Calculated properties

PrNiO3 (space group Pnma) / r2SCAN+U / colour CIELAB (L*): 46 / colour CIELAB (a*): 10 / colour CIELAB (b*): 7 / colour CIELAB (C*): 12
Rh8Pt2Al (space group C2/m) / r²SCAN / colour CIELAB (L*): 91 / colour CIELAB (a*): 0.00 / colour CIELAB (b*): 4 / colour CIELAB (C*): 4
La3CoGa3Ge2 (space group P-62m) / r²SCAN / colour CIELAB (L*): 79 / colour CIELAB (a*): 1 / colour CIELAB (b*): -1 / colour CIELAB (C*): 1
Ag5LaSr4 (space group P4/mmm, No. 123) / r²SCAN / colour CIELAB (L*): 71 / colour CIELAB (a*): -3 / colour CIELAB (b*): -4 / colour CIELAB (C*): 5
AgY5Si2 (space group I4/mcm, No. 140) / r²SCAN / colour CIELAB (L*): 73 / colour CIELAB (a*): 1 / colour CIELAB (b*): 9 / colour CIELAB (C*): 9
Pd2Zr3N (space group Cmmm, No. 65) / r²SCAN / colour CIELAB (L*): 76 / colour CIELAB (a*): 0.00 / colour CIELAB (b*): 1 / colour CIELAB (C*): 1
Sr3Ge3Si (space group C2/m, No. 12) / r²SCAN / colour CIELAB (L*): 71 / colour CIELAB (a*): 2 / colour CIELAB (b*): -2 / colour CIELAB (C*): 3
Ca6CuAg5 (space group Cmmm) / r²SCAN / colour CIELAB (L*): 85 / colour CIELAB (a*): -3 / colour CIELAB (b*): 17 / colour CIELAB (C*): 17